First-principles data

Formula, Space group, Case, Method, Lattice constant a [Å], Mean distance between the dopant and its 8 nearest neighbours [Å], Volume change per atom [%]
Zn7Ru9Sb8, Fm-3m, "point defect Mg_Zn (8-fold site), 1 in 7", DFT (r2SCAN), 11.94, 2.578, 0.854